Simulation summary

HSE06 hybrid DFT run on corundum (Al₂O₃), defect pair of Al-site Ca and Al-site C (Ca_Al–C_Al), charge -3, spin 1/2, about C1 symmetry, nucleus: Al with 3 O at 1.77 to 1.86 Å and 1 C at 2.04 Å, 2.04 Å from the atom with the most spin (remark: the isotropic part lacks core polarization) finished: ²⁷Al Fermi contact coupling A_iso = 23.2 MHz, b(²⁷Al) = (A_∥ − A_iso)/2 = 3.74 MHz
DD-PBE0 on HSE06 geometries run on 2H-AlN, Al-site W (W_Al), charge -1, spin 2, about Cs symmetry, nucleus: Al with 4 N at 1.85 to 1.91 Å, 2.92 Å from the atom with the most spin, mean of 2 alike (remark: sensitive to the k-mesh; the isotropic part lacks core polarization) finished: ²⁷Al Fermi contact coupling A_iso = 4.49 MHz, b(²⁷Al) = (A_∥ − A_iso)/2 = 1.12 MHz